Task: estimate the r2SCAN+rVV10 result for P on S's site in free-standing monolayer MoS2 (2H) under 4% biaxial tension (remark: a lower bound, as the guest's own compounds aren't counted; not checked against measurements).
Answer: formation energy when neutral (Mo-rich, with P from black P) 0.41 eV and formation energy when neutral (S-rich, with P from black P) 1.73 eV

Task: estimate the hybrid DFT (HSE06) result for Nb substituting for Mo next to O substituting for Te in free-standing single-layer 2H-MoTe2 (remark: not checked against measurements).
Answer: formation energy when neutral (from bcc Nb, O2 gas, bcc Mo and solid Te) -2.44 eV

Q: What does rev-vdW-DF2 give for free-standing 2H-WSe2 monolayer with Pb at the W site (remark: a lower bound, as the guest's own compounds aren't counted; not checked against measurements)?
A: The formation energy when neutral (W-rich, with Pb from fcc Pb) is 5.15 eV and the formation energy when neutral (Se-rich, with Pb from fcc Pb) is 3.67 eV.

Task: estimate the rev-vdW-DF2 result for free-standing 2H-WS2 monolayer with P at the W site (remark: a lower bound, as the guest's own compounds aren't counted; not checked against measurements).
Answer: formation energy when neutral (W-rich, with P from black P) 5.12 eV and formation energy when neutral (S-rich, with P from black P) 2.63 eV